Task: estimate the r2SCAN meta-GGA result for CsRb2Cl3 (P-3m1).
Answer: volume 32 Å³ per atom

Task: estimate the isotropic Eliashberg theory in PBEsol result for 1T-TiSe2 (P-3m1).
Answer: superconducting temperature by isotropic Eliashberg theory 1.2 K

Task: estimate the r2SCAN+rVV10 result for BaYCuTe3 (Cmcm) (remark: without LO-TO splitting).
Answer: top optical phonon 177 cm⁻¹

Q: What does r2SCAN meta-GGA give for LiNbOF4 (C2)?
A: The energy of formation is -3.3 eV per atom.